Computed values

Crystal, Space group, Case, Theory, Remark, Result
OH-terminated amorphous SiO2 (4.1 OH nm⁻²), -, "gain peak (mostly the O-H stretch of hydrogen-bonded OH bonded to Si) in the infrared difference spectrum (after less before, reacting groups only, field normal to the surface, 20 cm-1 line width) of the step O-H* + O-MoOCl3* → (O)2MoOCl2* + HCl (earlier: MoOCl4 binds at O-H and loses Cl as HCl), cell covering 1.5 square nanometres", r2SCAN+rVV10, "not checked against measurements; one small patch, and a learned potential made the glass; the product may have lower forms", "IR intensity increase ΔI per cell, as one line of the same peak height 9.9 km/mol"
Ge(100)-(2×1) slab with one OH at the same end of every dimer in a row and one H at the opposite end, -, "In atom (in C2H6In; bonded to 2 C, and to 2 O of the surface) of reacted InMe3 (split into C2H6In (on O) and CH3 (on Ge)), adsorbed at an areal density of 0.78/nm²", PBEsol ΔSCF on r2SCAN+rVV10 geometries, not checked against measurements; other products may be lower, binding-energy shift ΔEB of the In 3d5/2 peak from In with 3 C neighbours in trimethylindium vapour -1.04 eV
amorphous In-Ga-Zn oxide (In:Ga:Zn = 3:2:1), -, "O atom (bonded to 2 In and 1 Ga; 1.71 Å from the defect) at interstitial H (charge -1; as a hydroxyl; nearest metals In at 2.5 Å, In at 2.6 Å, Ga at 2.6 Å, In at 2.6 Å and In at 2.8 Å)", HSE06 on r2SCAN geometries, "such values missed their lab check; a learned potential made the glass; it may ionize in a larger cell; metals trap two of the electrons, and in HSE06 such forms are almost never as stable as charge +1", C_Q (e²qQ/h) of ¹⁷O 4.97 MHz
β-Ga2O3, C2/m, "Fe on Ga's site next to Sn on Ga's site, charge +1, spin 5/2, on the Ga site with 6 O at a mean 2.00 Å and the Ga site with 6 O at a mean 2.00 Å, about C1 symmetry, nucleus: O with 2 Ga at 1.84 to 1.94 Å and 1 Fe at 1.96 Å, 1.96 Å from the atom with the most spin", PBEsol on HSE06 geometries, -, isotropic part of the ¹⁷O hyperfine tensor -12.9 MHz; ¹⁷O dipolar hyperfine coupling T (A∥ = a_iso + 2T) -2.13 MHz; ¹⁷O NQCC 4.11 MHz; ∫(ρ↑ − ρ↓) dV over the atom's Voronoi cell 0.178 electrons
diffusion of the pair of substitutional P and a vacancy on Ni sites in bulk MnP-type NiSi, -, -, RPBE, "not checked against measurements; the defect's lowest form includes an antisite, and might come apart", diffusion barrier 2.04 eV
wurtzite gallium nitride, P63mc, "pair made of a fluorine dopant on a nitrogen site and a manganese dopant on a gallium site, charge +1, spin 5/2, about Cs symmetry, nucleus: Ga with 4 N at 1.92 to 1.96 Å, 3.12 Å from the atom with the most spin, mean of 2 alike", r2SCAN on HSE06 geometries, the isotropic part lacks core polarization; in a test radical the isotropic part was over 25% off the all-electron value, gallium-69 contact hyperfine constant 9.24 MHz; anisotropic part (A∥ − a_iso)/2 of the ⁶⁹Ga hyperfine interaction 0.66 MHz
amorphous Ga-Zn oxide (Ga:Zn = 1:1), -, "O atom (bonded to 2 Ga and 1 Zn; 2.67 Å from the defect) at interstitial H (charge +1; as a hydroxyl; nearest metals Ga at 2.4 Å, Ga at 2.5 Å, Zn at 2.8 Å, Zn at 2.8 Å and Ga at 3.0 Å)", r²SCAN, such values missed their lab check; a learned potential made the glass, C_Q (e²qQ/h) of ¹⁷O 5.17 MHz; EFG asymmetry parameter η 0.28
hydroxylated (001) surface of anatase TiO2 with 4.7 terminal OH groups per nm², -, "N atom (in C2H8NOTi; bonded to H, 2 C and Ti; donating an H bond to O) of the adsorbed product of the step (O)2Ti(NMe2)2* + H2O → (O)2Ti(NMe2)(OH)* + HNMe2 (earlier: Ti(NMe2)4 binds at O-H and loses NMe2 as HNMe2, then the grafted group loses NMe2 as HNMe2 to another O-H), adsorbed at an areal density of 0.78/nm²", r2SCAN on r2SCAN+rVV10 geometries, "the real surface's full reconstruction is left out; one NMe2 had taken a further hydrogen beforehand, which the equation doesn't show; the product may have lower forms", ground-state QTAIM charge of N -1.25 e; Bader charge of N with the core hole (hole charge included) -1.21 e; change in adsorbate Bader electron population from the ground state to the core-hole state (overestimates electron transfer) 0.23